compound, symmetry, system, method, result
CdSiAs2, R3m, "(11-20) surface, 6.2 Å film", DFT-PBE, average nearest-neighbor distance 2.433 Å; extent of the slab's atomic coordinates along the surface normal 5.029 Å; shortest interatomic distance 2.324 Å
Si2TaTi, Pmc2_1, "(010) face, film thickness 10.0 Å", DFT-PBEsol, average nearest-neighbor distance 2.460 Å; extent of the slab's atomic coordinates along the surface normal 9.114 Å; shortest interatomic distance 2.366 Å
zirconium nitride, P6_3/mmc, "(10-10) face, film thickness 11.0 Å", DFT-PBEsol, average nearest-neighbor distance 2.236 Å; extent of the slab's atomic coordinates along the surface normal 9.617 Å; shortest interatomic distance 2.191 Å
VMoN2, P-3m1, "(10-10) surface, 7.2 Å film", DFT (r2SCAN), average nearest-neighbor distance 2.024 Å; extent of the slab's atomic coordinates along the surface normal 6.106 Å; shortest interatomic distance 1.960 Å
niobium diarsenide, C2/m, "(100) face, film thickness 8.1 Å", DFT-PBEsol, average nearest-neighbor distance 2.613 Å; extent of the slab's atomic coordinates along the surface normal 6.356 Å; shortest interatomic distance 2.566 Å
Co5Fe2, C2/m, "(100) face, film thickness 12.2 Å", DFT-PBEsol, average nearest-neighbor distance 2.395 Å; extent of the slab's atomic coordinates along the surface normal 11.37 Å; shortest interatomic distance 2.329 Å
CdSiCS, P3m1, "(11-20) surface, 6.7 Å film", DFT-PBEsol, average nearest-neighbor distance 2.011 Å; extent of the slab's atomic coordinates along the surface normal 6.168 Å; shortest interatomic distance 1.777 Å
PtS2Se2Sn, P2/m, "two-dimensional structure, thickness of 2 layers", PBE+D3(BJ), average nearest-neighbor distance 2.473 Å; height difference Δz between the highest and lowest atoms 8.323 Å; average layer-to-layer distance 5.444 Å
Ta3WMo2, Amm2, "(010) surface, 6.4 Å film", DFT (r2SCAN), average nearest-neighbor distance 2.572 Å; extent of the slab's atomic coordinates along the surface normal 4.769 Å; shortest interatomic distance 2.474 Å
GeBiSbTe4, R3m, "sheet, 2 layers", rev-vdW-DF2, average nearest-neighbor distance 3.007 Å; height difference Δz between the highest and lowest atoms 25.10 Å; average layer-to-layer distance 13.94 Å
ordered NiP0.5As0.5, C2/m, "(010) face, film thickness 5.2 Å", DFT-PBEsol, average nearest-neighbor distance 2.224 Å; extent of the slab's atomic coordinates along the surface normal 3.569 Å; shortest interatomic distance 2.142 Å
Al3Sn, I4/mmm, "(100) face, film thickness 10.6 Å", DFT-PBEsol, average nearest-neighbor distance 2.946 Å; extent of the slab's atomic coordinates along the surface normal 8.697 Å; shortest interatomic distance 2.916 Å
CaCdZn, Ima2, "(010) face, film thickness 16.0 Å", DFT-PBE, average nearest-neighbor distance 2.848 Å; extent of the slab's atomic coordinates along the surface normal 14.74 Å; shortest interatomic distance 2.608 Å
NiPtS2, R3m, "two-dimensional structure, thickness of 2 layers", rev-vdW-DF2, average nearest-neighbor distance 2.247 Å; height difference Δz between the highest and lowest atoms 9.708 Å; average layer-to-layer distance 6.131 Å
Br4LaNd, C2/m, "two-dimensional structure, 1-layer slab", PBE+D3(BJ), average nearest-neighbor distance 3.139 Å; height difference Δz between the highest and lowest atoms 3.485 Å; length of lattice vector a 3.678 Å; cell length b 7.430 Å
CoHfNiY, Pmc2_1, "(010) face, film thickness 5.1 Å", DFT-PBE, average nearest-neighbor distance 2.486 Å; extent of the slab's atomic coordinates along the surface normal 4.172 Å; shortest interatomic distance 2.341 Å